DFT results

At the r2SCAN+D3(BJ) level, a 2D sheet of ordered ReS0.5Se0.5Te (space group P-1) (2L) shows a cleavage energy of 0.4 J/m². At the r2SCAN+D3(BJ) level, Hf<sub>2</sub>NbO<sub>8</sub>Ti (space group Cmmm, orthorhombic) shows a computed widest gap near the Fermi level of 2.463 eV and a computed gap between filled and empty levels of 0.275 eV. At the DFT-LDA level, the neutral In vacancy (V<sub>In</sub>) (13-fold site) in AlIn<sub>2</sub> (space group Fddd, orthorhombic) (supercell of 36 atoms, under indium-rich conditions) (remark: doubtful: it includes the strain energy of another functional's geometry) shows a formation energy of 0.7 eV. At the r2SCAN meta-GGA level, a Sb dopant on a S site (Sb<sub>S</sub>) (site 1 of 3) in BeLa<sub>3</sub>LuS<sub>7</sub> (space group P6<sub>3</sub>, hexagonal) (substitution level 1/14) shows a lattice constant a of 10.34 Å, a lattice constant c of 6.352 Å, a mean distance from the doped site to its nearest neighbour of 2.375 Å and a change in volume per atom of 3.575 %. According to DSH, GeN<sub>2</sub>OSi (space group Pc, monoclinic) has a computed widest gap near the Fermi level of 5.785 eV and a computed gap between filled and empty levels of 5.785 eV. According to r2SCAN+D3(BJ), a sheet of SbSeCl (remark: doubtful) has an electron affinity of 4.4 eV. At the PBEsol+SOC level, BeOsSi (space group I4mm, tetragonal) shows an electron effective mass of 0.53 electron masses. At the MN15 level, H<sub>5</sub>MgRb<sub>3</sub> (space group I4/mcm, tetragonal) shows a computed widest gap near the Fermi level of 5.240 eV and a computed gap between filled and empty levels of 5.240 eV. According to PBEsol+D3(BJ), a Mg dopant on a Si site (Mg<sub>Si</sub>) (site 2 of 2) in silica (SiO<sub>2</sub>) (space group P-1, triclinic) (substitution level 1/12) has a net spin moment of the cell of 2 μB and a largest spin moment on one atom of 0.306 μB. According to WC, a neutral Ga interstitial in Ag14GaGe (space group Amm2) (32-atom cell, from the pure elements) (remark: doubtful: it includes the strain energy of another functional's geometry) has a formation energy of 1.7 eV. According to DFT (PBEsol), Au<sub>3</sub>BiInSb (space group P2<sub>1</sub>/m, monoclinic) has a volume of 22 Å³ per atom. At the r2SCAN meta-GGA level, the neutral Sc vacancy (V<sub>Sc</sub>) (site 3 of 3) in GaRh<sub>6</sub>Sc<sub>5</sub> (space group Immm, orthorhombic) (supercell of 24 atoms) shows a mean outward shift of the defect site's first shell of neighbours of 0.068 Å and a largest shift of a host atom of 0.145 Å. According to r2SCAN+rVV10, a N dopant on an O site (N<sub>O</sub>) (next to 4 Mg and 2 Ni) in MgNiO<sub>2</sub> (space group Pmmm, orthorhombic) (substitution level 1/24) has a net spin moment of the cell of 1 μB and a largest spin moment on one atom of 1.665 μB. At the DFT-LDA level, a sheet of Zr4S7Se (space group Cm) (1 layer) (remark: doubtful: it includes the strain energy of another functional's geometry) shows a formation energy of -1.6 eV per atom. At the HSE06 hybrid DFT level, a neutral Ge vacancy (next to 3 Si and 1 Sn) in SnGe5Si8 (space group Cm) (42-atom cell) shows a computed gap between filled and empty levels of 0.000 eV. According to rev-vdW-DF2, AlPdPt (space group Pnma, orthorhombic) has a density of states within about 0.4 eV of the Fermi level of 0.339 states/eV per atom. According to TM, a neutral Cs vacancy in CsBC4N4 (space group I41/a) (40-atom cell, from the pure elements) (remark: doubtful: it includes the strain energy of another functional's geometry) has a formation energy of 7.3 eV. At the r2SCAN meta-GGA level, the neutral In vacancy (V<sub>In</sub>) (site 2 of 2) in Al<sub>5</sub>As<sub>3</sub>In<sub>2</sub>P<sub>4</sub> (space group R3m, rhombohedral) (supercell size: 42 atoms, reference: pure elements) (remark: doubtful) shows a formation energy of 3.0 eV. At the DFT (PBEsol) level, the (101) facet of IrNi<sub>5</sub>Zn<sub>4</sub> (space group P4/mmm, tetragonal) (5.2 Å thick film) (remark: doubtful: the cells may differ in a second way, such as a distortion that only some of them made, so their differences needn't come from the stated change) shows a work function of 4.6 eV. According to HSE06 hybrid DFT, a neutral Cd-on-Zn antisite (Cd<sub>Zn</sub>) (site 2 of 2) in CdMg<sub>3</sub>Se<sub>6</sub>Zn<sub>2</sub> (space group Cm, monoclinic) (supercell of 36 atoms) has a computed widest gap near the Fermi level of 2.548 eV and a computed gap between filled and empty levels of 2.548 eV. At the HSE06 hybrid DFT level, MgPb<sub>4</sub>S<sub>2</sub>Se<sub>3</sub> (space group R3m, rhombohedral) shows a computed band gap of 0.7 eV. According to r2SCAN meta-GGA, the (10-10) facet of GaLaNi<sub>2</sub> (space group P6<sub>3</sub>/mmc, hexagonal) (3.6 Å thick film) has a mean distance to the nearest neighbour of 2.410 Å, a distance between the film's outermost nuclei of 3.020 Å and a shortest distance between two atoms of 2.404 Å. At the r2SCAN meta-GGA level, neutral interstitial oxygen in Dion–Jacobson layered perovskite CsBiNb2O7 (44-atom supercell) shows a largest shift of a host atom of 0.638 Å. At the HSE06 hybrid DFT level, BiGe<sub>3</sub>Sc<sub>8</sub>Te<sub>4</sub> (space group R-3m, rhombohedral) shows a density of states within about 0.4 eV of the Fermi level of 0.194 states/eV per atom. At the r2SCAN meta-GGA level, a Fe dopant on a Ru site (Fe<sub>Ru</sub>) in BaLaNiO<sub>6</sub>Ru (space group I-4, tetragonal) (substitution level 1/4) shows a net spin moment of the cell of 20 μB and a largest spin moment on one atom of 2.837 μB. At the MS0 level, an Au dopant on a Cu site (Au<sub>Cu</sub>) (site 1 of 2) in Cu<sub>6</sub>PtZn (space group P-6m2, hexagonal) (substitution level 1/18) shows a density of states within about 0.4 eV of the Fermi level of 0.343 states/eV per atom. At the BEEF-vdW level, the neutral Ti vacancy (V<sub>Ti</sub>) (next to 4 Rh and 10 Ti) in RhTi<sub>2</sub> (space group Cmcm, orthorhombic) (supercell of 36 atoms) shows a density of states within about 0.4 eV of the Fermi level of 1.011 states/eV per atom. At the r2SCAN meta-GGA level, MgNi<sub>6</sub>Sc<sub>5</sub> (space group Immm, orthorhombic) shows a volume of 15 Å³ per atom. At the SOGGA level, ordered Bi<sub>2</sub>SSe<sub>0.5</sub>Te<sub>1.5</sub> (space group Imm2, orthorhombic) shows a density of states within about 0.4 eV of the Fermi level of 0.458 states/eV per atom. At the r2SCAN+D4 level, a two-dimensional crystal of BiSbTe<sub>3</sub> (space group R3m, rhombohedral) (thickness of 2 layers) (remark: doubtful) shows an ionization energy of 5.1 eV. At the r2SCAN meta-GGA level, the neutral Ba vacancy (V<sub>Ba</sub>) in BaCu<sub>2</sub>Ge<sub>2</sub>Y (space group P-3m1, trigonal) (supercell of 24 atoms) shows a density of states within about 0.4 eV of the Fermi level of 0.438 states/eV per atom. At the PET-OMAD-S (machine-learned potential) level, the (11-20) facet of Ag<sub>3</sub>Cu (space group P-6m2, hexagonal) (4.2 Å thick film) shows a surface energy of 1.3 J/m².